Simulation summary

Q: What does PBEsol on HSE06 geometries give for titanium replacing aluminum in w-AlN (charge -1, spin 1, about C3v symmetry, nucleus: Ti with 4 N at 2.07 to 2.22 Å, part of the defect and with the most spin) (remark: transition-metal guests' couplings missed their lab check; the orbital term is left out, and may be large)?
A: The axial ⁴⁷Ti hyperfine coupling b (A∥ = a + 2b) is -4.48 MHz.

Q: What does DD-PBE0 on HSE06 geometries give for Ti on B's site in BN in F-43m (charge -1, spin 1, about Td symmetry, nucleus: Ti with 4 N at 1.89 Å, part of the defect and with the most spin) (remark: transition-metal guests' couplings missed their lab check; the orbital term is left out, and may be large)?
A: The axial ⁴⁷Ti hyperfine coupling b (A∥ = a + 2b) is 0.00 MHz.

Q: What does r²SCAN on HSE06 geometries give for the titanium-aluminum pair (Ti_Mg–Al_Mg) in rocksalt MgO (charge 0, spin 3/2, about C2v symmetry, nucleus: Ti with 6 O at 2.23 to 2.24 Å, part of the defect and with the most spin) (remark: transition-metal guests' couplings missed their lab check; the orbital term is left out, and may be large; in a test radical the isotropic part was over 25% off the all-electron value)?
A: The axial ⁴⁷Ti hyperfine coupling b (A∥ = a + 2b) is -1.30 MHz.

Task: estimate the r²SCAN on HSE06 geometries result for Al on Ti's site next to F on O's site in rutile TiO2 in P42/mnm (charge -1, spin 1/2, about C1 symmetry, nucleus: Ti with 6 O at 1.98 to 2.04 Å, with the most spin) (remark: hardly checked against measurements for such a metal; the orbital term is left out, and may be large; in a test radical the isotropic part was over 25% off the all-electron value).
Answer: axial ⁴⁷Ti hyperfine coupling b (A∥ = a + 2b) 8.39 MHz